Simulation summary

NaCl(100) with a La₂O₂S(011̄1) overlayer was studied in r²SCAN+rVV10 with HSE06 band edges, where its valence band lineup (La₂O₂S measured from NaCl) equals 2.09 eV and its conduction band lineup (La₂O₂S measured from NaCl) equals -0.508 eV.